DFT results

| Formula | Symmetry | Method | Result | experiment |
|---|---|---|---|---|
| SbS2 | C2/m | r2SCAN+rVV10 | ρ_calc 3.85 g/cc; cohesion energy 3.21 eV/atom | - |
| Ba2(CN2)F2 | Fmm2 | r2SCAN meta-GGA | ρ_calc 4.39 g/cc; formation energy with respect to competing phases 53 meV atom⁻¹; cohesion energy 5.57 eV/atom | - |
| GaSiP3 | Pnma | r2SCAN meta-GGA | ρ_calc 3.15 g/cc; formation energy with respect to competing phases 74 meV atom⁻¹; cohesion energy 3.76 eV/atom; N(E_F) 0.07 per eV per atom | - |
| PtCu3Ga8 | P4/mmm | DFT-LDA | ρ_calc 8.74 g/cc; N(E_F) 0.28 per eV per atom | - |
| RbBF4 | I-42m | r2SCAN+rVV10 | ρ_calc 2.81 g/cc; formation energy with respect to competing phases 37 meV atom⁻¹; cohesion energy 5.03 eV/atom | - |
| AuSn4 | P4/mcc | DFT (PBE) | ρ_calc 8.55 g/cc; formation energy with respect to competing phases 58 meV atom⁻¹; cohesion energy 3.17 eV/atom; N(E_F) 0.46 per eV per atom | AuSn4 (η, PtSn4 type, Aea2): density = 9.2 g/cm³ |
| KBeAs | P63/mmc | r2SCAN meta-GGA | ρ_calc 3.01 g/cc; cohesion energy 3.04 eV/atom | - |
| CuSnNbS5 | P21/m | r2SCAN+rVV10 | ρ_calc 4.34 g/cc; formation energy with respect to competing phases 43 meV atom⁻¹; cohesion energy 4.43 eV/atom | - |